Simulation summary

r2SCAN run on HfSiO4 [I41/amd], vacancy of O next to a vacancy of Si (remark: v_O–v_Si(+2) can rearrange into a lower defect; the host may rearrange around v_O–v_Si(+2); the host may rearrange around v_O–v_Si(+1); v_O–v_Si can rearrange into a lower defect) finished: charge-state transition level (2+/+) referenced to the VBM = 0.59 eV
HSE06 run on alpha-Bi₂Mo₃O₁₂, F dopant on an O site (FO), on the 4e position, fractional coordinates 0.38, 0.21, 0.43 (remark: further charges may be stable) finished: charge-state transition level (+/0) referenced to the VBM = 2.84 eV, charge-state transition level (+/0) under the CBM = 0.84 eV
r²SCAN+rVV10 with HSE06 band edges run on TlDySe2 [R-3m], interstitial Se (remark: further charges may be stable; 4f levels left out) finished: charge-state transition level (0/-) referenced to the VBM = 0.60 eV, charge-state transition level (0/-) under the CBM = 1.10 eV, charge-state transition level (-/2-) referenced to the VBM = 0.79 eV, charge-state transition level (-/2-) under the CBM = 0.91 eV
PBE0 run on quartz (SiO₂) [P3₂21, #154], Sn–Mg defect pair (SnSi–MgSi) (remark: the host may rearrange around Mg_Si–Sn_Si(+2); the host may rearrange around Mg_Si–Sn_Si(0)) finished: charge-state transition level (2+/0) referenced to the VBM = 0.62 eV
DD-RSH-CAM run on tetragonal SiSe₂ [I-42d, #122], Si-on-Se antisite defect (SiSe) finished: charge-state transition level (2+/+) referenced to the VBM = 0.83 eV, charge-state transition level (2+/+) under the CBM = 2.87 eV, charge-state transition level (+/0) referenced to the VBM = 1.09 eV, charge-state transition level (+/0) under the CBM = 2.61 eV, charge-state transition level (0/-) referenced to the VBM = 2.17 eV, charge-state transition level (0/-) under the CBM = 1.53 eV
HSE06 run on rhombohedral Bi₆SeO₁₂ [R-3, #148], N dopant on an O site (NO), frac. coords [0.04, 0.16, 0.89], Wyckoff symbol 18f finished: charge-state transition level (3+/2+) referenced to the VBM = 0.59 eV, charge-state transition level (3+/2+) under the CBM = 2.44 eV, charge-state transition level (0/-) referenced to the VBM = 1.84 eV, charge-state transition level (0/-) under the CBM = 1.18 eV
HSE06 run on orthorhombic As₂O₅ [P2₁2₁2₁, #19], vacancy on the O sublattice (VO), at (0.1, 0.32, 0.54), Wyckoff 4a finished: charge-state transition level (-/2-) referenced to the VBM = 3.44 eV, charge-state transition level (-/2-) under the CBM = 0.33 eV
HSE06 run on monoclinic CaCdSn₂Se₄ [P2/m, #10], In dopant on a Cd site (InCd) finished: charge-state transition level (+/0) referenced to the VBM = 0.27 eV, charge-state transition level (+/0) under the CBM = 0.00 eV
DD-RSH-CAM run on monoclinic Pb₄O(BO₃)(PO₄) [P2₁/c, #14], S dopant on an O site (SO), on the 4e position, fractional coordinates 0.21, 0.72, 0.16 finished: charge-state transition level (4+/2+) referenced to the VBM = 1.39 eV, charge-state transition level (4+/2+) under the CBM = 3.42 eV, charge-state transition level (2+/0) referenced to the VBM = 1.53 eV, charge-state transition level (2+/0) under the CBM = 3.28 eV
r²SCAN with HSE06 band edges run on Y2(CN2)3 [C2/m], Mg on Y's site (remark: further charges may be stable) finished: charge-state transition level (0/-) referenced to the VBM = 1.04 eV, charge-state transition level (0/-) under the CBM = 2.53 eV
HSE06 run on trigonal Mg₂ZnP₂ [P3m1, #156], Co dopant on a Mg site (CoMg), at (0, 0, 0), Wyckoff 1a finished: charge-state transition level (0/-) referenced to the VBM = 1.16 eV, charge-state transition level (0/-) under the CBM = 0.49 eV
r²SCAN+rVV10 with HSE06 band edges run on B4 MgSe, native Se interstitial (Seᵢ) finished: charge-state transition level (2+/+) referenced to the VBM = 0.43 eV, charge-state transition level (2+/+) under the CBM = 3.25 eV, charge-state transition level (+/0) referenced to the VBM = 0.66 eV, charge-state transition level (+/0) under the CBM = 3.02 eV, charge-state transition level (0/2-) referenced to the VBM = 2.71 eV, charge-state transition level (0/2-) under the CBM = 0.98 eV
DD-RSH-CAM run on orthorhombic Cs₃IO₅ [Cmcm, #63], Cl dopant on an O site (ClO), 8g (0.19, 0.75, 0.25) finished: charge-state transition level (+/0) referenced to the VBM = 3.22 eV, charge-state transition level (+/0) under the CBM = 3.35 eV, charge-state transition level (0/-) referenced to the VBM = 4.26 eV, charge-state transition level (0/-) under the CBM = 2.31 eV
HSE06 run on beta-Si3N4 [P63/m], C on N's site next to O on N's site finished: charge-state transition level (2+/+) referenced to the VBM = 0.66 eV, charge-state transition level (2+/+) under the CBM = 5.11 eV, charge-state transition level (+/0) referenced to the VBM = 1.21 eV, charge-state transition level (+/0) under the CBM = 4.56 eV
r²SCAN with HSE06 band edges run on tetragonal SrGaAlS₄ [P4/nbm, #125], Li dopant on a Sr site (LiSr) (remark: further charges may be stable) finished: charge-state transition level (+/0) referenced to the VBM = 0.56 eV, charge-state transition level (+/0) under the CBM = 3.18 eV, charge-state transition level (0/-) referenced to the VBM = 0.76 eV, charge-state transition level (0/-) under the CBM = 2.99 eV
r2SCAN run on α-Al₂O₃, H–Cl defect pair (Hᵢ–Cl_O) finished: charge-state transition level (2+/0) referenced to the VBM = 4.33 eV
r²SCAN with HSE06 band edges run on CuInZrSe3 [Cmcm], In vacancy finished: charge-state transition level (0/-) referenced to the VBM = 0.00 eV, charge-state transition level (0/-) under the CBM = 0.79 eV
HSE06 run on rhombohedral CdInPSe [R3m, #160], Li dopant on a Cd site (LiCd) finished: charge-state transition level (0/-) referenced to the VBM = 0.05 eV, charge-state transition level (0/-) under the CBM = 1.31 eV
r²SCAN with HSE06 band edges run on velikite (Cu₂HgSnS₄), Al dopant on a Sn site (AlSn) finished: charge-state transition level (0/-) referenced to the VBM = 0.03 eV, charge-state transition level (0/-) under the CBM = 0.66 eV
HSE06 run on CuAu-I ordered InGaAs2 [P-4m2], vacancy of As next to a vacancy of Ga, an ordered alloy (remark: at or just beyond a band edge in HSE06) finished: charge-state transition level (+/0) referenced to the VBM = -0.01 eV, charge-state transition level (+/0) under the CBM = 0.63 eV
HSE06 run on rhombohedral RhF₃ [R-3c, #167], vacancy on the F sublattice (VF) finished: charge-state transition level (+/0) referenced to the VBM = 0.89 eV, charge-state transition level (+/0) under the CBM = 2.25 eV, charge-state transition level (0/-) referenced to the VBM = 2.11 eV, charge-state transition level (0/-) under the CBM = 1.04 eV
HSE06 run on cubic BaSnO3 [Pm-3m], Cl on O's site (remark: further charges may be stable) finished: charge-state transition level (+/0) referenced to the VBM = 2.51 eV, charge-state transition level (+/0) under the CBM = 0.00 eV
PBE0 run on m-HfO₂, H–vacancy defect pair (Hᵢ–V_O) finished: charge-state transition level (-/2-) referenced to the VBM = 5.84 eV
HSE06 run on Ba2CaAl2P4 [C2/m], V on Al's site finished: charge-state transition level (+/0) referenced to the VBM = 0.14 eV, charge-state transition level (+/0) under the CBM = 0.87 eV, charge-state transition level (0/-) referenced to the VBM = 0.99 eV, charge-state transition level (0/-) under the CBM = 0.02 eV